Computed values

With AM05, we obtain for B1 W2 (101) (I4/mcm) (7.2 Å thick film) (remark: doubtful: it includes the strain energy of another functional's geometry) a surface energy σ of 3.86 J m-2.
With r²SCAN+D3(BJ), we obtain for Al1 In4 P2 Sb3 (010) (Imm2) (4.4 Å thick film) (remark: doubtful: it includes the strain energy of another functional's geometry) a surface energy σ of 0.55 J m-2.
Calculations on Mn1 N1 (100) (I4/m) (11.1 Å thick film) with r2SCAN (remark: doubtful) yield a surface energy σ of 0.22 J m-2.
Calculations on Ge3 Ti4 V1 (101) (I4/mcm) (4.4 Å thick film) with HSE12s (remark: doubtful: it includes the strain energy of another functional's geometry) yield a surface energy σ of 2.06 J m-2.
Calculations on the (110) surface of YMoN3 (P21/m) (11.9 Å film) with PET-MAD-S 1.6 (machine-learned potential) yield a surface energy σ of 0.98 J m-2.
With HSE12s+SOC, we obtain for Mo3 Nb1 W2 (100) (Cmmm) (9.0 Å thick film) (remark: doubtful: it includes the strain energy of another functional's geometry) a surface energy σ of 3.34 J m-2.
Calculations on As1 Ba2 Bi1 Cd1 (110) (Cmc2_1) (13.7 Å thick film) with LDA (remark: doubtful: it includes the strain energy of another functional's geometry) yield a surface energy σ of 0.80 J m-2.
Calculations on As1 Cu1 Zr4 (101) (P4/mcc) (6.2 Å thick film) with N12 (remark: doubtful: it includes the strain energy of another functional's geometry) yield a surface energy σ of 1.89 J m-2.
With PET-OMat-S (machine-learned potential), we obtain for Hf6 Pt1 Te2 (10-10) (P-62m) (19.8 Å thick film) a surface energy σ of 0.98 J m-2.
Calculations on the (100) surface of TaW3Mo4 (Immm) (7.9 Å film) with MS-B86bl (remark: doubtful: it includes the strain energy of another functional's geometry) yield a surface energy σ of 3.77 J m-2.
Calculations on H1 Na1 Sb2 Sr3 (100) (Immm) (9.4 Å thick film) with PET-MAD-S 1.6 (machine-learned potential) yield a surface energy σ of 0.86 J m-2.
Calculations on L12 Ni3Sn (111) (4.2 Å thick film) with r2SCAN yield a surface energy σ of 1.49 J m-2.
Calculations on Mo1 Ta1 (010) (C2/m) (9.0 Å thick film) with EAM (force field) yield a surface energy σ of 2.15 J m-2.
Calculations on orthorhombic YInO3 (100) (8.7 Å thick film) with MS0 (remark: doubtful: it includes the strain energy of another functional's geometry) yield a surface energy σ of 1.32 J m-2.
With optB88-vdW, we obtain for Co2 Fe2 Pd1 (101) (I4/mmm) (10.9 Å thick film) (remark: doubtful: it includes the strain energy of another functional's geometry) a surface energy σ of 2.39 J m-2.
With r2SCAN, we obtain for Po1 Y1 (001) (Fm-3m) (6.2 Å thick film) a surface energy σ of 0.13 J m-2.
With HSE06, we obtain for the (10-10) surface of AgCuAl3 (P-3m1) (11.0 Å film) (remark: doubtful: it includes the strain energy of another functional's geometry) a surface energy σ of 1.16 J m-2.
With PBEsol, we obtain for Ir1 Rh2 (001) (I4_1/amd) (11.4 Å thick film) a surface energy σ of 3.15 J m-2.
With HSE06, we obtain for the (100) surface of Zn2Cr3O8 (C2/m) (4.7 Å film) (remark: doubtful: it includes the strain energy of another functional's geometry) a surface energy σ of 0.58 J m-2.
Calculations on the (010) surface of K2TlBr3 (Immm) (9.8 Å film) with PBEsol yield a surface energy σ of 0.11 J m-2.
Calculations on Co5 Ta1 Ti6 (001) (Immm) (6.3 Å thick film) with PET-OMat-S (machine-learned potential) yield a surface energy σ of 1.84 J m-2.
With HSE06, we obtain for the (101) surface of V8Cr (I4/mmm) (5.6 Å film) (remark: doubtful: it includes the strain energy of another functional's geometry) a surface energy σ of 2.88 J m-2.
With r2SCAN, we obtain for Fe2 Ir1 Zr3 (110) (P4/mmm) (4.5 Å thick film) a surface energy σ of 1.66 J m-2.
With r²SCAN+D3(BJ)-ATM+SOC, we obtain for the (001) surface of La2GaN3 (C2/c) (5.9 Å film) a surface energy σ of 1.55 J m-2.